Calculated properties

rhombohedral germanium selenide (space group R3m), 2D sheet, 2 monolayers | GGA-PBE | mean electron effective mass: 0.32 m_e
InGaAlP3 (space group Imm2) | PET-MAD-S 1.6 (machine-learned potential) | formation energy: -0.53 eV/atom